DFT results

Compound, Theory, Remark, Result
W (110)/corundum-structured Al2O3 (0001), r²SCAN+rVV10, this method failed a lab check: a work of adhesion's change between two substrates, work of separation W_sep 1.37 J/m²; work of adhesion (lesser of the work of separation and twice the metal surface energy) 1.37 J/m²; equilibrium wetting angle θeq 131 °
Fm-3m Ag (111) on a Fd-3m YIr2 (111) substrate, r²SCAN+rVV10, -, work of separation W_sep 2.51 J/m²; shortest interatomic distance across the interface 2.62 Å; work function difference (Ag minus YIr2) 0.921 eV
Fm-3m RbCl (100) on a R-3m RbLaSe2 (10-14) substrate, r²SCAN+rVV10, -, work of separation W_sep 0.513 J/m²; shortest interatomic distance across the interface 3.08 Å; interfacial dipole shift -1.07 eV
Fm-3m Pd(100) on P42/mnm RuO2(110), r²SCAN+rVV10, -, work of separation W_sep 2.05 J/m²; shortest interatomic distance across the interface 1.92 Å; work function difference (Pd minus RuO2) -0.332 eV